rock salt ZnO with Li on 16.7% of the cation sites and In on 16.7% of the cation sites, stress-free, one quasi-random Zn32Li8In8O48 cell | LDA (remark: the same calculation in r2SCAN+rVV10 missed its lab check) | E − Ewz: 38.3 meV per formula unit
h-BN-like ZnS with 16.7% Ca substitution on the cation sublattice, layers constrained to be planar, stress-free, one quasi-random Zn40Ca8S48 cell | PBEsol (remark: not checked against measurements) | E − Ewz: 230.1 meV per formula unit
Mg-Mo co-doped h-BN-like GaN (25% Mg, 8.33% Mo of cation sites), constrained to be planar, stress-free, one quasi-random Ga32Mg12Mo4N48 cell | PBEsol (remark: not checked against measurements; an electronic state is unsure; a structure has almost no gap, so the k-mesh may be too coarse) | E − Ewz: 236.5 meV per formula unit
zinc blende GaN with Li on 12.5% of the cation sites and Ta on 12.5% of the cation sites, stress-free, one quasi-random Ga36Li6Ta6N48 cell | LDA (remark: not checked against measurements) | E − Ewz: -47.1 meV per formula unit
zb-GaN:Zn,Ge with Zn on 12.5% and Ge on 12.5% of cation sites, stress-free, one quasi-random Ga36Zn6Ge6N48 cell | r²SCAN+rVV10 (remark: not checked against measurements) | E − Ewz: -20.9 meV per formula unit
zinc blende AlN with Li on 16.7% of the cation sites and P on 16.7% of the cation sites, stress-free, one quasi-random Al32Li8P8N48 cell | r²SCAN+rVV10 (remark: not checked against measurements) | E − Ewz: -47.5 meV per formula unit
layered hexagonal (held flat) GaN with Zn on 25% of the cation sites and Ge on 25% of the cation sites, stress-free, one quasi-random Ga24Zn12Ge12N48 cell | r²SCAN+rVV10 (remark: not checked against measurements) | E − Ewz: 457.6 meV per formula unit
rocksalt-structured Zn0.67Mg0.33O with substitutional Zr (4.17% of cation sites) and charge-compensating cation vacancies (4.17% of cation sites), stress-free, one quasi-random Zn28Mg16Zr2O48 cell | r²SCAN+rVV10 (remark: this method missed its lab check) | E − Ewz: -35.2 meV per formula unit
rock salt Zn0.67Mg0.33O with S on 2.08% of the anion sites, stress-free, one quasi-random Zn32Mg16O47S cell | r²SCAN+rVV10 (remark: this method missed its lab check) | E − Ewz: 41.4 meV per formula unit
zinc blende GaN with Li on 12.5% of the cation sites and Zr on 25% of the cation sites, stress-free, one quasi-random Ga30Zr12Li6N48 cell | HSE06 on r²SCAN+rVV10 geometries (remark: not checked against measurements) | E − Ewz: 106.7 meV per formula unit
zb-AlN with 2.08% P on the anion sublattice, stress-free, Al48PN47 cell | PBEsol (remark: not checked against measurements) | E − Ewz: 41.9 meV per formula unit
Li-Hf co-doped h-BN-like AlN (4.17% Li, 8.33% Hf of cation sites), constrained to be planar, stress-free, one quasi-random Al42Hf4Li2N48 cell | LDA (remark: not checked against measurements) | E − Ewz: 116.2 meV per formula unit
rock salt AlN with B on 4.17% of the cation sites and Gd on 4.17% of the cation sites, stress-free, one quasi-random Al44B2Gd2N48 cell | LDA (remark: the same calculation in r2SCAN+rVV10 missed its lab check) | E − Ewz: 278.9 meV per formula unit
Mg-W co-doped h-BN-like GaN (25% Mg, 8.33% W of cation sites), constrained to be planar, stress-free, one quasi-random Ga32Mg12W4N48 cell | r2SCAN (remark: not checked against measurements) | E − Ewz: 268.5 meV per formula unit
zb-GaN:Zn,Sn with Zn on 25% and Sn on 25% of cation sites, stress-free, one quasi-random Ga24Zn12Sn12N48 cell | r²SCAN+rVV10 (remark: not checked against measurements) | E − Ewz: 1.5 meV per formula unit
cubic zinc-blende BeO with 50% of the cations substituted by Zn, stress-free, one quasi-random Be24Zn24O48 cell | r²SCAN+rVV10 (remark: not checked against measurements) | E − Ewz: 10.2 meV per formula unit
rocksalt-structured ZnO with substitutional In (8.33% of cation sites) and charge-compensating cation vacancies (4.17% of cation sites), stress-free, one quasi-random Zn42In4O48 cell | HSE06 on r²SCAN+rVV10 geometries (remark: the same calculation in r2SCAN+rVV10 missed its lab check) | E − Ewz: 183.5 meV per formula unit
zb-AlN:Zn,Mo with Zn on 25% and Mo on 8.33% of cation sites, stress-free, one quasi-random Al32Zn12Mo4N48 cell | r2SCAN (remark: not checked against measurements; an electronic state is unsure; a structure has almost no gap, so the k-mesh may be too coarse) | E − Ewz: -25.0 meV per formula unit
Li-In co-doped h-BN-like ZnO (25% Li, 25% In of cation sites), constrained to be planar, stress-free, one quasi-random Zn24Li12In12O48 cell | LDA (remark: not checked against measurements) | E − Ewz: 44.8 meV per formula unit
zinc blende GaN with Be on 8.33% of the cation sites and Sn on 8.33% of the cation sites, stress-free, one quasi-random Ga40Be4Sn4N48 cell | r²SCAN+rVV10 (remark: not checked against measurements) | E − Ewz: -4.3 meV per formula unit
rocksalt-structured Zn0.67Mg0.33O with substitutional Al (8.33% of cation sites) and charge-compensating cation vacancies (4.17% of cation sites), stress-free, one quasi-random Zn26Mg16Al4O48 cell | PBEsol (remark: the same calculation in r2SCAN+rVV10 missed its lab check) | E − Ewz: 6.5 meV per formula unit
lanthanum-doped zinc blende ZnO, 4.17% of cation sites, with vacancy compensation on 2.08% of cation sites, stress-free, one quasi-random Zn45La2O48 cell | PBEsol (remark: not checked against measurements) | E − Ewz: 13.4 meV per formula unit
rocksalt-structured ZnO with substitutional Ga (8.33% of cation sites) and charge-compensating cation vacancies (4.17% of cation sites), stress-free, one quasi-random Zn42Ga4O48 cell | PBEsol (remark: the same calculation in r2SCAN+rVV10 missed its lab check) | E − Ewz: 168.0 meV per formula unit
rock salt GaN with Mg on 6.25% of the cation sites and Mo on 2.08% of the cation sites, stress-free, one quasi-random Ga44Mg3MoN48 cell | LDA (remark: the same calculation in r2SCAN+rVV10 missed its lab check) | E − Ewz: 741.5 meV per formula unit